| formula | functional | remark | result |
|---|---|---|---|
| conversion of adsorbed Cp to adsorbed CHCHCHCHCH on Ru(10-11) | harmonic transition-state theory on optB88-vdW//rev-vdW-DF2 | the same calculation in rev-vdW-DF2 missed its lab check on barriers | log10 of the forward rate constant in s⁻¹ at 200 °C 7.0; log10 of the forward rate constant in s⁻¹ at 300 °C 8.1; log10 of the forward rate constant in s⁻¹ at 400 °C 8.8; decadic logarithm of the backward rate coefficient in s⁻¹ at 300 °C 7.3 |
| CHOH(ads) → CH(ads) + OH(ads) on Ir(211) | harmonic transition-state theory on RPBE//rev-vdW-DF2 | - | log10 of the forward rate constant in s⁻¹ at 200 °C 1.5; log10 of the forward rate constant in s⁻¹ at 300 °C 3.4; log10 of the forward rate constant in s⁻¹ at 400 °C 4.8; log10 of the reverse rate constant in s⁻¹ at 300 °C, per site at unit coverages -1.7 |
| elementary step CH2NH* → CHNH* + H* at the Si/Ti-terminated (0001) surface of Ti5Si3 | harmonic transition-state theory on RPBE//rev-vdW-DF2 | its magnetic state may differ from rev-vdW-DF2's; the program warned about an electronic state | log10 of the forward rate constant in s⁻¹ at 200 °C 8.6; log10 of the forward rate constant in s⁻¹ at 300 °C 9.4; log10 of the forward rate constant in s⁻¹ at 400 °C 10.0; log10 of the reverse rate constant in s⁻¹ at 300 °C, per site at unit coverages -3.5 |
| SiBr2I2(ads) → SiBrI2(ads) + Br(ads) on Si-terminated C54-phase TiSi2(111) | harmonic transition-state theory on rev-vdW-DF2 | this method missed its lab check on barriers; the path may rise further; only an estimate, as no saddle converged; further bonds break past the saddle | log10 of the forward rate constant in s⁻¹ at 200 °C 9.8; log10 of the forward rate constant in s⁻¹ at 300 °C 10.4; log10 of the forward rate constant in s⁻¹ at 400 °C 10.8; log10 of the reverse rate constant in s⁻¹ at 300 °C, per site at unit coverages 0.2; common logarithm of the reaction probability per molecule striking the surface from the gas at 300 °C -1.6 |